| crystal | system | method | remark | result |
|---|---|---|---|---|
| clean Si(111)-2×2 with adatoms | reaction SiH3CH3(g) → SiH3* + CH3* (dissociative adsorption; SiH3 goes to the Si rest atom and CH3 to the Si adatom) at an adatom and the nearest rest atom (bare Si and bare Si), 1.54 nm² cell | RPBE//r2SCAN+rVV10 | not checked against measurements | adsorption energy before reaction (negative if bound) 0.13 eV; reaction energy (from the separated reactants to the product) -1.38 eV |
| amorphous SiO2 with a surface F coverage of 4.1 nm⁻² | etch step (*O)SiF3 + HF(g) → *OH + SiF4(g) (HF breaking the last Si-O back bond; once the site has reacted with 1 HF), at the Si that starts bonded to F at 1.56, F at 1.57, F at 1.57 and O at 1.61 Å, whose 1.61 Å bond breaks, 1.45 nm² cell | RPBE//r2SCAN+rVV10 | not checked against measurements; one patch of a glass that a learned potential made; one site of one small amorphous model; the surface is metastable, as it has a lower form | adsorption energy before reaction (negative if bound) -0.03 eV; reaction energy (from the separated reactants to the separated products) -0.63 eV; reaction energy (from the separated reactants to the adsorbed products, before desorption) -0.21 eV; desorption energy of the gaseous product -0.41 eV |
| Si(001)-(2×1) with all other surface sites capped by H | reaction H2O(g) → OH* + H* (dissociative adsorption) at the two atoms of one dimer (bare Ge and bare Ge), 2.36 nm² cell | ωB97M-V//r2SCAN+rVV10 | not checked against measurements | adsorption energy before reaction (negative if bound) -0.68 eV; reaction energy (from the separated reactants to the product) -1.57 eV |